Calculated properties

Within DFT-PBEsol, Ti2HfIr2CoAl2 (No. 115) (remark: without LO-TO splitting) is found to have a highest phonon wavenumber at q = 0 (without LO–TO splitting) of 365 cm^-1. ScGe3 (P63/mmc) was studied in PET-OMat-S (machine-learned potential) (remark: without LO-TO splitting), where its highest phonon wavenumber at q = 0 (without LO–TO splitting) equals 238 cm^-1. CoPd3Fe3 (R3m) was studied in EAM (force field) (remark: without LO-TO splitting), where its highest phonon wavenumber at q = 0 (without LO–TO splitting) equals 272 cm^-1. Within DFT-PBEsol, Ta5Re3 (No. 123) (remark: without LO-TO splitting) is found to have a highest phonon wavenumber at q = 0 (without LO–TO splitting) of 212 cm^-1.